Q: What does DFT (PBEsol) give for Y5Ag (P4/mmm)?
A: The bulk elastic modulus is 48 GPa.

Task: estimate the r2SCAN meta-GGA result for Br1 K1 (R3m).
Answer: bulk elastic modulus 16 GPa
Experiment gives Br1 K1 (Fm-3m) a bulk modulus of 14.8 GPa.